According to r2SCAN+rVV10, Tl4BaTe7 (space group P4/mbm) has an E_form of -0.54 eV/atom.

At the r2SCAN+rVV10, from the optical spectrum level, Mg4Ni4GeSb3 (space group P-43m) shows an intraband plasma frequency of 4.93 eV.

At the r2SCAN+rVV10 level, Pt2InTe3 (space group P-3m1) shows a net spin moment of 0.00 μB per atom.

According to r2SCAN, for the best-conducting or the mean polarisation, AlB2-type MgB2 (space group P6/mmm) (wavelength: 633, thickness: 10) (remark: above a zero of ε1 at 2.34 eV that is too damped to count) has an energy of the first plasmon for the polarisation of highest conductivity or averaged over polarisations of 20.09 eV.

According to r2SCAN+rVV10, ordered Ga0.2Al0.8P (space group Imm2) has a r2SCAN-BTE κ_l ∥ a at 300 K of 55.53 W/(m K), a lattice thermal cond. κ_latt ∥ b (T = 300 K, r2SCAN, Boltzmann eq.) of 33.41 W/(m K), a r2SCAN BTE lattice thermal conductivity along c at 300 K of 42.39 W/(m K), a Λ_50 at 300 K (phonon BTE, r2SCAN) of 321.5 nm, a κ_L (avg., isotopically pure, 300 K, r2SCAN-BTE) of 44.48 W/(m K) and a four-phonon scattering fraction for heat-carrying modes at 300 K from the Boltzmann transport equation with r2SCAN of 6.1 %.

At the r2SCAN+U level, Ba2Sr4PbFe4O10Br6 (space group P-4m2) shows a net spin moment of 0.00 μB per atom.

According to DFT (r2SCAN), CdGe4As2 (space group I41/amd) has a net spin moment of 0.00 μB per atom.

At the DFT (PBEsol) level, V3SiB4 (space group Pmmm) shows a density of 5.32 g/cm^3, an energy above the lowest-energy combination of other phases of 77 meV atom⁻¹ and a total DOS at the Fermi energy of 0.48 per eV per atom.

According to DFT (r2SCAN), Tl2AlTi(AsO4)3 (space group P213) has an E_form of -1.89 eV/atom.

According to DFT (r2SCAN), Ra4ThHg5 (space group P4/mmm) has a net spin moment of 0.00 μB per atom.

According to r2SCAN+U, Cs3CuO3 (space group P-1) (temperature: 300) has a largest eigenvalue of κ_lat (r2SCAN+U, phonon BTE, T = 300 K) of 1.11 W/(m K), an average κ_L at 300 K without isotope scattering (r2SCAN+U, phonon BTE) of 0.81 W/(m K), a four-phonon contribution to the total scattering rate of heat-carrying phonons at 300 K (BTE, r2SCAN+U) of 14.0 %, a r2SCAN+U BTE phonon MFP at 50% thermal conductivity accumulation at 300 K of 8.2 nm, a BTE-calculated LTC along the a axis at 300 K using r2SCAN+U of 0.83 W/(m K) and a r2SCAN+U phonon thermal conductivity in the b direction at 300 K from the Boltzmann transport equation of 0.80 W/(m K).

According to r2SCAN+rVV10, ordered MnTe0.5S0.5 (space group Pmn21) has an E_form of -0.77 eV/atom.

At the DFT (r2SCAN) level, MoH2 (space group Fm-3m) shows an atomic volume of 7.1 A^3/atom.

At the Boltzmann equation in PET-MAD, on a structure that the potential relaxed and DFT didn't level, Rb2Si2Te2S3 (space group P213) (temperature: 300) shows an average phonon linewidth-to-frequency ratio at 300 K from the Boltzmann transport equation with a machine-learned interatomic potential of 13.84 %.

According to DFT (r2SCAN), HfNbBi2 (space group Amm2) has a r2SCAN plasma frequency of 2.17 eV, a 300 K resistivity of 8-nm-wide square nanowires calculated with the r²SCAN functional of 125.7 micro-ohm cm, a ρ_ph(77 K) from Ziman's formula with r2SCAN of 18.06 micro-ohm cm, a Drude momentum relaxation time at T = 300 K calculated with r²SCAN of 11.0 fs, a temperature coefficient of the phonon-limited resistivity at 300 K in r2SCAN of 0.349 % per K and a maximum-to-minimum directional resistivity ratio of 1.29.

At the r2SCAN+rVV10 level, Ca4CoHf5Ti5TaO28 (space group P1) shows a shear modulus μ of 91 GPa and a Young's modulus of elasticity of 231 GPa.